Calculated properties

crystal & case & method & remark & result \\
\hline
reaction Ni(CH3NC(CH3)NCH2)(Me-amd)* → Ni(Me-amd)* + CH3NC(CH3)NCH2* on Ni(111) & Me-amd: N,N'-dimethylacetamidinate & rev-vdW-DF2 & this method missed its lab check; the barrier may be too low, as DFT didn't follow the whole path; DFT didn't follow the whole path & reaction barrier measured from the adsorbed reactant 0.99 eV \\
ligand loss from adsorbed Ti(N(CH$_{3}$)$_{2}$)4 to adsorbed Ti(N(CH$_{3}$)$_{2}$)3 plus adsorbed N(CH$_{3}$)$_{2}$ on the Si/Ti-terminated (0001) surface of Ti$_{5}$Si$_{3}$ & - & optB88-vdW//rev-vdW-DF2 & the same calculation in rev-vdW-DF2 missed its lab check; the program warned about an electronic state & reaction barrier measured from the adsorbed reactant 0.78 eV; apparent activation energy relative to the gas-phase reactant -2.60 eV \\
CH$_{2}$CH* → CH$_{2}$* + CH* on Co/Si-terminated CoSi$_{2}$(110) & - & RPBE//rev-vdW-DF2 & - & reaction barrier measured from the adsorbed reactant 1.20 eV \\
reaction Rh(acac)(cod)* → Rh(cyclo[CH2CH2CHCHCH2CHCHCH])(acac)* + H* on Rh(211) precovered with 5.6 CH3 per nm² & 1.78 nm² cell, acac: acetylacetonate, cod: 1,5-cyclooctadiene & rev-vdW-DF2 & this method missed its lab check on clean surfaces' barriers & reaction barrier measured from the adsorbed reactant 1.11 eV; apparent activation energy relative to the gas-phase reactant 0.13 eV \\
Ir(CH$_{2}$CHCH)* → Ir* + CH$_{2}$CHCH* on the Al/Ir-terminated IrAl(110) surface with 5.9 Al(CH$_{3}$) nm⁻² preadsorbed & surface cell area 1.02 nm² & r2SCAN+rVV10//rev-vdW-DF2 & the same calculation in rev-vdW-DF2 missed its lab check on clean surfaces' barriers; the layer rearranges into a higher form than its reference, and a lower one may exist; an adsorbed state may be short-lived; the saddle is mainly another motion than the bond's breaking & reaction barrier measured from the adsorbed reactant 2.20 eV \\
the reaction cyclo[CH(SiCl)CHCHCHCH]* → cyclo[CH(Si)CHCHCHCH]* + Cl* on Si-terminated HfSi(210) (axes b < c < a) & - & r2SCAN+rVV10//rev-vdW-DF2 & the same calculation in rev-vdW-DF2 missed its lab check & reaction barrier measured from the adsorbed reactant 0.22 eV \\
the reaction SiHCl3* → SiCl3* + H* on Si-terminated MnP-type RhSi(011) (axes b < a < c) precovered with 7.6 Cl per nm² & 1.58 nm² cell & optB88-vdW//rev-vdW-DF2 & the same calculation in rev-vdW-DF2 missed its lab check on clean surfaces' barriers; the layer rearranges into a higher form than its reference, and a lower one may exist & reaction barrier measured from the adsorbed reactant 1.18 eV; apparent activation energy relative to the gas-phase reactant 0.72 eV \\
Zn(C$_{2}$H$_{5}$)$_{2}$* dissociation into Zn(C$_{2}$H$_{5}$)* and C$_{2}$H$_{5}$* on Zn-precovered Ru(0001) (15.7 Zn/nm²) & surface cell area 1.02 nm² & rev-vdW-DF2 & this method missed its lab check on clean surfaces' barriers & reaction barrier measured from the adsorbed reactant 0.13 eV; apparent activation energy relative to the gas-phase reactant -0.36 eV \\
reaction MoCp(CO)2(NO)* → MoCp(CO)(NO)* + CO* on Mo(321) precovered with 10.8 O per nm² & surface cell area 1.67 nm² & r2SCAN+rVV10//rev-vdW-DF2 & the same calculation in rev-vdW-DF2 missed its lab check on clean surfaces' barriers & reaction barrier measured from the adsorbed reactant 0.92 eV; apparent activation energy relative to the gas-phase reactant -2.72 eV; transition-state energy relative to that on the clean surface, both referenced to the gas phase 3.78 eV \\
the reaction HfNI3* → HfNI2* + I* on Hf/N-terminated HfN(100) & - & rev-vdW-DF2 & this method missed its lab check; the saddle has no imaginary mode on a rigid slab & reaction barrier measured from the adsorbed reactant 0.32 eV \\
Ni(CH$_{2}$CHCH$_{2}$)$_{2}$(ads) → Ni(CH$_{2}$CHCH$_{2}$)(CH$_{2}$CHCH)(ads) + H(ads) on Ni-terminated δ-Ni$_{2}$Si(100) (axes b < a < c) & - & RPBE//rev-vdW-DF2 & - & reaction barrier measured from the adsorbed reactant 0.82 eV \\
the reaction AlF2I* → AlFI* + F* on Al-terminated Ni2Al3(10-11) & - & RPBE//rev-vdW-DF2 & - & reaction barrier measured from the adsorbed reactant 0.56 eV; apparent activation energy relative to the gas-phase reactant -1.47 eV \\
the reaction SiF4* → SiF3* + F* on Si-terminated PtSi(011) (axes b < a < c) precovered with 10.1 Si per nm² & 1.58 nm² cell & rev-vdW-DF2 & this method missed its lab check on clean surfaces' barriers & reaction barrier measured from the adsorbed reactant 0.80 eV; reverse barrier height, E$_{b}$,rev, from products at infinite separation on the surface 1.50 eV; apparent activation energy relative to the gas-phase reactant 0.56 eV \\
SiHCl$_{3}$* dissociation into SiHCl$_{2}$* and Cl* on the Si-terminated (112) surface of tetragonal MoSi$_{2}$ with 14.5 preadsorbed F atoms per nm² & surface cell area 1.24 nm² & RPBE//rev-vdW-DF2 & the surface itself rearranges; the layer has a lower arrangement that the search missed; the layer rearranges into a higher form than its reference, and a lower one may exist; may include a further rebuilding of the surface; the reactant is unbound in this method, so this means little & reaction barrier measured from the adsorbed reactant 4.15 eV \\
AlFI$_{2}$* → AlFI* + I* over the clean Al-terminated D023-ZrAl$_{3}$(110) surface & - & r2SCAN+rVV10//rev-vdW-DF2 & the same calculation in rev-vdW-DF2 missed its lab check & reaction barrier measured from the adsorbed reactant 0.10 eV; apparent activation energy relative to the gas-phase reactant -2.68 eV \\
the reaction Ir(EtCp)(cod)* → Ir(EtCp)* + cod* on Ir(111) precovered with 1.2 (EtCp) per nm² & 1.61 nm² cell, cod: 1,5-cyclooctadiene & rev-vdW-DF2 & this method missed its lab check on clean surfaces' barriers; a lower path, on which other bonds change too, may exist; DFT didn't follow the whole path & reaction barrier measured from the adsorbed reactant 2.15 eV; apparent activation energy relative to the gas-phase reactant 0.82 eV \\
surface step TiO(CH$_{3}$CH(CH$_{3}$)O)* → TiO* + CH$_{3}$CH(CH$_{3}$)O* on the N/Ti-terminated TiN(100) surface & - & optB88-vdW//rev-vdW-DF2 & the same calculation in rev-vdW-DF2 missed its lab check & reaction barrier measured from the adsorbed reactant 1.86 eV \\
reaction TaCp2(NH)* → TaCp2N* + H* on N-terminated ε-TaN(10-11) & - & optB88-vdW//rev-vdW-DF2 & the same calculation in rev-vdW-DF2 missed its lab check & reaction barrier measured from the adsorbed reactant 1.46 eV \\
reaction Cu(acac)2* → Cu(CH3C(O)CHC(CH2)O)(acac)* + H* on Al/Cu-terminated θ-CuAl2(101) & acac: acetylacetonate & optB88-vdW//rev-vdW-DF2 & the same calculation in rev-vdW-DF2 missed its lab check; it probably has a faster way to split & reaction barrier measured from the adsorbed reactant 0.79 eV; apparent activation energy relative to the gas-phase reactant -3.95 eV \\
the reaction Ni(CH2CHCH2)* → Ni(CH2CHCH)* + H* on Ni/Si-terminated NiSi(010) (axes b < a < c) & - & r2SCAN+rVV10//rev-vdW-DF2 & the same calculation in rev-vdW-DF2 missed its lab check & reaction barrier measured from the adsorbed reactant 0.76 eV \\
Al(dmap)(CH$_{3}$)* → Al(CH$_{3}$)* + dmap* on the Al-terminated NiAl(100) surface & dmap: 1-dimethylamino-2-propoxide & RPBE//rev-vdW-DF2 & the barrier may be far too high, as the path may not begin at the reactant's lowest pose; DFT didn't follow the whole path & reaction barrier measured from the adsorbed reactant 0.59 eV \\
reaction Si$_{2}$Cl$_{6}$* → SiCl$_{2}$SiCl$_{3}$* + Cl* on Si-terminated ZrSi$_{2}$(021) (axes c < a < b) & - & r2SCAN+rVV10//rev-vdW-DF2 & the same calculation in rev-vdW-DF2 missed its lab check; an adsorbed state has a lower form, perhaps behind a barrier; DFT didn't follow the whole path & reaction barrier measured from the adsorbed reactant 0.26 eV \\
RhCl(CO)$_{2}$* → Rh(CO)$_{2}$* + Cl* on Rh-precovered Al/Rh-terminated RhAl(110) (15.8 Rh/nm²) & surface cell area 1.01 nm² & optB88-vdW//rev-vdW-DF2 & the same calculation in rev-vdW-DF2 missed its lab check on clean surfaces' barriers; the surface itself rearranges & reaction barrier measured from the adsorbed reactant 0.12 eV \\
CH$_{3}$CH$_{2}$CHC(ads) → CH$_{3}$CHCHC(ads) + H(ads) on C54-TiSi$_{2}$(131) (Si/Ti termination, a < b < c) & - & RPBE//rev-vdW-DF2 & - & reaction barrier measured from the adsorbed reactant 0.39 eV \\
reaction SiH$_{3}$CH$_{3}$* → SiH$_{2}$CH$_{3}$* + H* on Ru/Si-terminated CsCl-type RuSi(110) with 2.1 trimethylenemethane (tmm) per nm² preadsorbed & 0.97 nm² cell, tmm: trimethylenemethane & optB88-vdW//rev-vdW-DF2 & the same calculation in rev-vdW-DF2 missed its lab check on clean surfaces' barriers; it may split as it lands & reaction barrier measured from the adsorbed reactant 0.39 eV \\
reaction TaBr* → Ta* + Br* on Si-terminated TaSi$_{2}$(10$\bar{1}$2) precovered with 3.9 Cl per nm² & surface cell area 1.53 nm² & RPBE//rev-vdW-DF2 & the layer rearranges into a higher form than its reference, and a lower one may exist; only an estimate, as no saddle converged & reaction barrier measured from the adsorbed reactant 2.28 eV \\
decomposition of surface-bound PtO(CH$_{2}$CHCH$_{2}$) to surface-bound Pt(CH$_{2}$CHCH$_{2}$) and oxygen adatom on Pt(111) & - & RPBE//rev-vdW-DF2 & - & reaction barrier measured from the adsorbed reactant 0.02 eV \\
Al(CH$_{3}$CH(CH$_{2}$)CH$_{3}$)3* decomposition to Al(CH$_{3}$CH(CH$_{2}$)CH$_{3}$)2* and CH$_{3}$CH(CH$_{2}$)CH$_{3}$* on the Al/Ru-terminated (110) surface of RuAl & - & optB88-vdW//rev-vdW-DF2 & the same calculation in rev-vdW-DF2 missed its lab check & reaction barrier measured from the adsorbed reactant 0.18 eV; apparent activation energy relative to the gas-phase reactant -2.48 eV \\
reaction ScCp2Cl* → ScCpCl* + (Cp)* on Al/Sc-terminated Al3Sc(111) precovered with 15.3 Al per nm² & surface cell area 2.03 nm² & optB88-vdW//rev-vdW-DF2 & the same calculation in rev-vdW-DF2 missed its lab check on clean surfaces' barriers; the surface itself rearranges; the layer rearranges into a higher form than its reference, and a lower one may exist; only an estimate, as no saddle converged; DFT didn't follow the whole path & reaction barrier measured from the adsorbed reactant 1.19 eV; apparent activation energy relative to the gas-phase reactant -0.73 eV \\
CH$_{3}$CH$_{2}$CH$_{2}$CH$_{3}$(ads) → CH$_{3}$CH$_{2}$CH$_{2}$CH$_{2}$(ads) + H(ads) on TiSi(210) (Si termination, b < c < a setting) & - & r2SCAN+rVV10//rev-vdW-DF2 & the same calculation in rev-vdW-DF2 missed its lab check & reaction barrier measured from the adsorbed reactant 1.18 eV; apparent activation energy relative to the gas-phase reactant 0.66 eV \\
reaction O2* → 2 O* on Al/Cu-terminated η2-CuAl(001) (axes b < c < a) & - & optB88-vdW//rev-vdW-DF2 & the same calculation in rev-vdW-DF2 missed its lab check; the saddle has no imaginary mode on a rigid slab; it probably has a faster way to split; the saddle is mainly another motion than the bond's breaking & reaction barrier measured from the adsorbed reactant 0.03 eV; apparent activation energy relative to the gas-phase reactant -3.64 eV \\